First-principles data

## ordered Hg0.5Mg0.5S (R3m, #160)
PBEsol+D3(BJ) results
m_e*: 0.11 m₀

## LaGa2 (P6/mmm), -2% uniaxial strain along [1-100]
HISS results
calculated energy gap: 0.00 eV
lab value: unstrained LaGa2 (P6/mmm): band gap = 0 eV (a metal, no gap)

## Ti3Sr2BaO9 (P-3m1, #164)
mBJ results
direction-averaged hole mass m_h (harmonic mean): 1.365 m₀

## Sn2Ge5Se7 (R-3m, #166)
MACE-MPA-0 (machine-learned potential) results
bulk modulus K: 58 GPa